Simulation summary

Within DFT-r2SCAN, the Sc-Zr-Al compound Sc2ZrAl [#139] is found to have a largest atomic magnetic moment of 0.47 Bohr magnetons, a magnetisation μ_0M of 0.00 T, a magnitude of the spin polarization at the Fermi level of 0.0 % and an energy by which FM order is favored over the best competing order of -6.4 meV per magnetic atom.

Within DFT-r2SCAN, NaEuCu2F8 [I422] is found to have a largest atomic magnetic moment of 5.95 Bohr magnetons, a magnetisation μ_0M of 0.62 T and an energy by which FM order is favored over the best competing order of 2 meV per magnetic atom.

the potassium cobalt vanadium oxide K2CoVO5 [#4] was studied in r²SCAN+U, where its largest atomic magnetic moment equals 2.74 Bohr magnetons, its magnetisation μ_0M equals 0.00 T and its energy by which FM order is favored over the best competing order equals -170 meV per magnetic atom.

perovskite KNiF3 was studied in DFT-HSE06, where its largest atomic magnetic moment equals 1.75 Bohr magnetons, its magnetisation μ_0M equals 0.00 T and its energy by which FM order is favored over the best competing order equals -67 meV per magnetic atom. As measured, it has an ordered moment of 2.2 μB (perovskite, for Ni).

the rubidium sodium chromium fluoride Rb2NaCrF5 [#123] was studied in r²SCAN+U+rVV10, where its largest atomic magnetic moment equals 2.86 Bohr magnetons, its magnetisation μ_0M equals 0.00 T and its energy by which FM order is favored over the best competing order equals -37 meV per magnetic atom.

Mn2O(AsO4) [#15] was studied in r²SCAN+U (remark: the magnetic order is undecided), where its largest atomic magnetic moment equals 4.20 Bohr magnetons, its magnetisation μ_0M equals 0.00 T and its energy by which FM order is favored over the best competing order equals -17 meV per magnetic atom.

CoMnF6 [C2] was studied in PBE+U, where its largest atomic magnetic moment equals 3.23 Bohr magnetons, its magnetisation μ_0M equals 0.00 T and its energy by which FM order is favored over the best competing order equals -63 meV per magnetic atom.

MnMo2O4 [Fd-3m] was studied in r²SCAN+U, where its largest atomic magnetic moment equals 4.09 Bohr magnetons and its magnetisation μ_0M equals 0.00 T.

the calcium uranium hydride CaUH5 [#123] was studied in DFT-r2SCAN (remark: the magnetic order is undecided), where its largest atomic magnetic moment equals 2.21 Bohr magnetons, its magnetisation μ_0M equals 0.45 T, its magnitude of the spin polarization at the Fermi level equals 90 % and its energy by which FM order is favored over the best competing order equals 1 meV per magnetic atom.

the titanium iron germanide TiFe2Ge2 [#139] was studied in DFT-r2SCAN, where its largest atomic magnetic moment equals 2.67 Bohr magnetons, its magnetisation μ_0M equals 0.90 T, its magnitude of the spin polarization at the Fermi level equals 14 % and its energy by which FM order is favored over the best competing order equals 7 meV per magnetic atom.

Within DFT-r2SCAN, the gadolinium niobium beryllium boride GdNb2BeB5 [#194] is found to have a largest atomic magnetic moment of 7.00 Bohr magnetons, a magnetisation μ_0M of 0.87 T, a magnitude of the spin polarization at the Fermi level of 9 % and an energy by which FM order is favored over the best competing order of 0.0 meV per magnetic atom.

the Gd-Ni-Sn compound GdNiSn [#62] was studied in DFT-PBE, where its largest atomic magnetic moment equals 6.97 Bohr magnetons, its magnetisation μ_0M equals 0.00 T, its magnitude of the spin polarization at the Fermi level equals 0.0 % and its energy by which FM order is favored over the best competing order equals -4 meV per magnetic atom.

the potassium manganese telluride K2MnTe2 [#72] was studied in DFT-PBE, where its largest atomic magnetic moment equals 4.04 Bohr magnetons, its magnetisation μ_0M equals 0.00 T and its energy by which FM order is favored over the best competing order equals -199 meV per magnetic atom.

the potassium magnesium iron fluoride K2MgFeF6 [#123] was studied in r²SCAN+U, where its largest atomic magnetic moment equals 3.45 Bohr magnetons, its magnetisation μ_0M equals 0.00 T and its energy by which FM order is favored over the best competing order equals -17 meV per magnetic atom.

Hf2TiNbTe2 [P4mm] was studied in r²SCAN+rVV10 (remark: the magnetic order is undecided), where its largest atomic magnetic moment equals 0.57 Bohr magnetons, its magnetisation μ_0M equals 0.11 T, its magnitude of the spin polarization at the Fermi level equals 23 % and its energy by which FM order is favored over the best competing order equals 3 meV per magnetic atom.

Eu2H3Cl [#164] was studied in DFT-r2SCAN (remark: the magnetic order is undecided), where its largest atomic magnetic moment equals 6.64 Bohr magnetons, its magnetisation μ_0M equals 1.73 T and its energy by which FM order is favored over the best competing order equals 0.0 meV per magnetic atom.

Within DFT-r2SCAN, Cd2CoVO5 [Cc] is found to have a largest atomic magnetic moment of 2.35 Bohr magnetons, a magnetisation μ_0M of 0.00 T and an energy by which FM order is favored over the best competing order of -14 meV per magnetic atom.

Na4EuSi2Te6 [#12] was studied in DFT-PBE, where its largest atomic magnetic moment equals 6.88 Bohr magnetons, its magnetisation μ_0M equals 0.20 T and its energy by which FM order is favored over the best competing order equals 0.0 meV per magnetic atom.

Within DFT-HSE06, YbSbO4 [I41md] is found to have a largest atomic magnetic moment of 0.98 Bohr magnetons, a magnetisation μ_0M of 0.15 T and an energy by which FM order is favored over the best competing order of 125 meV per magnetic atom.

Within r²SCAN+rVV10, FeGa2Se4 [P-42m] is found to have a largest atomic magnetic moment of 3.30 Bohr magnetons, a magnetisation μ_0M of 0.00 T and an energy by which FM order is favored over the best competing order of -14 meV per magnetic atom.

VPS3 [#12] was studied in HSE06+D3, where its largest atomic magnetic moment equals 2.31 Bohr magnetons, its magnetisation μ_0M equals 0.00 T and its energy by which FM order is favored over the best competing order equals -238 meV per magnetic atom.

the cobalt rhodium germanide CoRhGe [#63] was studied in DFT-r2SCAN, where its largest atomic magnetic moment equals 1.68 Bohr magnetons, its magnetisation μ_0M equals 0.00 T, its magnitude of the spin polarization at the Fermi level equals 0.0 % and its energy by which FM order is favored over the best competing order equals -54 meV per magnetic atom.

MnMoO4 [I41/a] was studied in PBE+U, where its largest atomic magnetic moment equals 4.42 Bohr magnetons, its magnetisation μ_0M equals 0.00 T and its energy by which FM order is favored over the best competing order equals -2 meV per magnetic atom.

Within r²SCAN+rVV10, the barium silver iron sulfide Ba3AgFeS5 [#2] is found to have a largest atomic magnetic moment of 3.52 Bohr magnetons, a magnetisation μ_0M of 0.00 T and an energy by which FM order is favored over the best competing order of -32 meV per magnetic atom.

Within DFT-r2SCAN, the cesium cobalt manganese sulfide Cs2CoMnS4 [#15] is found to have a largest atomic magnetic moment of 3.14 Bohr magnetons, a magnetisation μ_0M of 0.00 T and an energy by which FM order is favored over the best competing order of -278 meV per magnetic atom.

Within r²SCAN+U, Cs3NiO2(O2)2 [C2] is found to have a largest atomic magnetic moment of 0.79 Bohr magnetons, a magnetisation μ_0M of 0.00 T and an energy by which FM order is favored over the best competing order of -2 meV per magnetic atom.

Within DFT-r2SCAN, the lithium vanadium chromium hydride LiV2CrH6 [#12] is found to have a largest atomic magnetic moment of 1.61 Bohr magnetons, a magnetisation μ_0M of 0.00 T, a magnitude of the spin polarization at the Fermi level of 0.0 % and an energy by which FM order is favored over the best competing order of -184.8 meV per magnetic atom.

Within r²SCAN+U, the potassium chromium fluoride KCrF6 [#148] (remark: the magnetic order is undecided) is found to have a largest atomic magnetic moment of 0.87 Bohr magnetons, a magnetisation μ_0M of 0.11 T and an energy by which FM order is favored over the best competing order of 0.0 meV per magnetic atom.

CrN [Pm-3n] was studied in DFT-r2SCAN, where its largest atomic magnetic moment equals 2.08 Bohr magnetons, its magnetisation μ_0M equals 0.00 T, its magnitude of the spin polarization at the Fermi level equals 0.0 % and its energy by which FM order is favored over the best competing order equals -39 meV per magnetic atom. Experimentally, CrN (phase not stated) has an ordered moment of 2.4 μB (for Cr, 77 K).

the barium titanium rhenium oxide Ba2TiReO6 [#194] was studied in DFT-r2SCAN, where its largest atomic magnetic moment equals 1.01 Bohr magnetons, its magnetisation μ_0M equals 0.00 T and its energy by which FM order is favored over the best competing order equals -61 meV per magnetic atom.

the Fe-Zr-Al compound Fe2ZrAl [#225] was studied in DFT-PBE, where its largest atomic magnetic moment equals 0.53 Bohr magnetons, its magnetisation μ_0M equals 0.19 T, its magnitude of the spin polarization at the Fermi level equals 81 % and its energy by which FM order is favored over the best competing order equals 15 meV per magnetic atom.

Cs4Cr3Br2Cl10 [#8] was studied in r²SCAN+U (remark: the magnetic order is undecided), where its largest atomic magnetic moment equals 3.47 Bohr magnetons, its magnetisation μ_0M equals 0.21 T and its energy by which FM order is favored over the best competing order equals 0.0 meV per magnetic atom.